With DFT (r2SCAN), we obtain for Ag1 Ga2 Zr1 (No. 123) (at 4.5 gigapascals) a change in volume of -3.592 %.